Calculated properties

crystal	symmetry	method	result
Mg(N3)2·6H2O	Fmmm	r2SCAN + SOC	spin-orbit-induced spin splitting in the valence band 0.00 meV; α (VB spin splitting) 0.00 eV Å; conduction band spin-splitting energy 0.00 meV; conduction-band spin-splitting coefficient α 0.00 eV Å
C16H20O	P21	r2SCAN + SOC	spin-orbit-induced spin splitting in the valence band 0.00 meV; conduction band spin-splitting energy 0.00 meV
Zr4O5N2	I4cm	r2SCAN + SOC	spin-orbit-induced spin splitting in the valence band 0.00 meV; conduction band spin-splitting energy 0.00 meV
Na2TlAgBr6	R3	r2SCAN + SOC	spin-orbit-induced spin splitting in the valence band 20 meV; α (VB spin splitting) 0.29 eV Å; conduction band spin-splitting energy 0.00 meV; conduction-band spin-splitting coefficient α 0.09 eV Å
BaCl2·2H2O	P2_1/c	r2SCAN + SOC	spin-orbit-induced spin splitting in the valence band 0.00 meV; α (VB spin splitting) 0.00 eV Å; conduction band spin-splitting energy 0.00 meV; conduction-band spin-splitting coefficient α 0.00 eV Å
AlSn4Sb5	R3m	r2SCAN + SOC	spin-orbit-induced spin splitting in the valence band 50 meV; conduction band spin-splitting energy 0.00 meV; conduction-band spin-splitting coefficient α 0.17 eV Å
CaHgP2O7	P-1	r2SCAN + SOC	spin-orbit-induced spin splitting in the valence band 0.00 meV; α (VB spin splitting) 0.00 eV Å; conduction band spin-splitting energy 0.00 meV; conduction-band spin-splitting coefficient α 0.00 eV Å
NaAgGeF6	P-31c	r2SCAN + SOC	spin-orbit-induced spin splitting in the valence band 0.00 meV; α (VB spin splitting) 0.00 eV Å; conduction band spin-splitting energy 0.00 meV; conduction-band spin-splitting coefficient α 0.00 eV Å
Ba2SnSe2S2	P2_1/m	r2SCAN + SOC	spin-orbit-induced spin splitting in the valence band 0.00 meV; α (VB spin splitting) 0.00 eV Å; conduction band spin-splitting energy 0.00 meV; conduction-band spin-splitting coefficient α 0.00 eV Å
SrTiGeO5	C2/c	r2SCAN + SOC	spin-orbit-induced spin splitting in the valence band 0.00 meV; α (VB spin splitting) 0.00 eV Å; conduction band spin-splitting energy 0.00 meV; conduction-band spin-splitting coefficient α 0.00 eV Å
Cs4PbO4	P2_1/c	r2SCAN + SOC	spin-orbit-induced spin splitting in the valence band 0.00 meV; α (VB spin splitting) 0.00 eV Å; conduction band spin-splitting energy 0.00 meV; conduction-band spin-splitting coefficient α 0.00 eV Å
NaSb2	C2/m	r2SCAN + SOC	spin-orbit-induced spin splitting in the valence band 0.00 meV; α (VB spin splitting) 0.00 eV Å; conduction band spin-splitting energy 0.00 meV; conduction-band spin-splitting coefficient α 0.00 eV Å
C4H7LiO6	P2_1/c	r2SCAN + SOC	spin-orbit-induced spin splitting in the valence band 0.00 meV; α (VB spin splitting) 0.00 eV Å; conduction band spin-splitting energy 0.00 meV; conduction-band spin-splitting coefficient α 0.00 eV Å
KYGeS4	P21	r2SCAN + SOC	spin-orbit-induced spin splitting in the valence band 0.00 meV; conduction band spin-splitting energy 2 meV
RbCuMgTe2	Cmme	r2SCAN + SOC	spin-orbit-induced spin splitting in the valence band 0.00 meV; α (VB spin splitting) 0.00 eV Å; conduction band spin-splitting energy 0.00 meV; conduction-band spin-splitting coefficient α 0.00 eV Å
CuAl5Te8	P-42m	r2SCAN + SOC	spin-orbit-induced spin splitting in the valence band 0.00 meV; conduction band spin-splitting energy 0.00 meV; conduction-band spin-splitting coefficient α 0.11 eV Å
AuGeAs	C2	r2SCAN + SOC	spin-orbit-induced spin splitting in the valence band 39 meV; conduction band spin-splitting energy 79 meV
Tl2Sr3O6	Pbam	r2SCAN + SOC	spin-orbit-induced spin splitting in the valence band 0.00 meV; α (VB spin splitting) 0.00 eV Å; conduction band spin-splitting energy 0.00 meV; conduction-band spin-splitting coefficient α 0.00 eV Å
LiAgCeBr6	P-31c	r2SCAN + SOC	spin-orbit-induced spin splitting in the valence band 0.00 meV; α (VB spin splitting) 0.00 eV Å; conduction band spin-splitting energy 0.00 meV; conduction-band spin-splitting coefficient α 0.00 eV Å
CeIBr3	C2/m	r2SCAN + SOC	spin-orbit-induced spin splitting in the valence band 0.00 meV; α (VB spin splitting) 0.00 eV Å; conduction band spin-splitting energy 0.00 meV; conduction-band spin-splitting coefficient α 0.00 eV Å
Cu2S	R-3m	r2SCAN + SOC	spin-orbit-induced spin splitting in the valence band 0.00 meV; α (VB spin splitting) 0.00 eV Å; conduction band spin-splitting energy 0.00 meV; conduction-band spin-splitting coefficient α 0.00 eV Å
KAgB2Br8	R-3	r2SCAN + SOC	spin-orbit-induced spin splitting in the valence band 0.00 meV; α (VB spin splitting) 0.00 eV Å; conduction band spin-splitting energy 0.00 meV; conduction-band spin-splitting coefficient α 0.00 eV Å
BaB2O4	Imma	r2SCAN + SOC	spin-orbit-induced spin splitting in the valence band 0.00 meV; α (VB spin splitting) 0.00 eV Å; conduction band spin-splitting energy 0.00 meV; conduction-band spin-splitting coefficient α 0.00 eV Å
Zn4BeS5	I-4m2	r2SCAN + SOC	spin-orbit-induced spin splitting in the valence band 0.00 meV; conduction band spin-splitting energy 0.00 meV
CaZnSnF6	P312	r2SCAN + SOC	spin-orbit-induced spin splitting in the valence band 0.00 meV; conduction band spin-splitting energy 0.00 meV; conduction-band spin-splitting coefficient α 0.08 eV Å
Sc2TiO5	Pnma	r2SCAN + SOC	spin-orbit-induced spin splitting in the valence band 0.00 meV; α (VB spin splitting) 0.00 eV Å; conduction band spin-splitting energy 0.00 meV; conduction-band spin-splitting coefficient α 0.00 eV Å
K3PaGe2Te6	C2/m	r2SCAN + SOC	spin-orbit-induced spin splitting in the valence band 0.00 meV; α (VB spin splitting) 0.00 eV Å; conduction band spin-splitting energy 0.00 meV; conduction-band spin-splitting coefficient α 0.00 eV Å
BiOsSe	P2_1/c	r2SCAN + SOC	spin-orbit-induced spin splitting in the valence band 0.00 meV; α (VB spin splitting) 0.00 eV Å; conduction band spin-splitting energy 0.00 meV; conduction-band spin-splitting coefficient α 0.00 eV Å
Sr3Ag2Br8	C2/m	r2SCAN + SOC	spin-orbit-induced spin splitting in the valence band 0.00 meV; α (VB spin splitting) 0.00 eV Å; conduction band spin-splitting energy 0.00 meV; conduction-band spin-splitting coefficient α 0.00 eV Å
InPF6	R-3m	r2SCAN + SOC	spin-orbit-induced spin splitting in the valence band 0.00 meV; α (VB spin splitting) 0.00 eV Å; conduction band spin-splitting energy 0.00 meV; conduction-band spin-splitting coefficient α 0.00 eV Å
BaPbO2	P21/c	r2SCAN + SOC	spin-orbit-induced spin splitting in the valence band 0.00 meV; α (VB spin splitting) 0.00 eV Å; conduction band spin-splitting energy 0.00 meV; conduction-band spin-splitting coefficient α 0.00 eV Å
C2H10Ce2F10N2	C2/c	r2SCAN + SOC	spin-orbit-induced spin splitting in the valence band 0.00 meV; α (VB spin splitting) 0.00 eV Å; conduction band spin-splitting energy 0.00 meV; conduction-band spin-splitting coefficient α 0.00 eV Å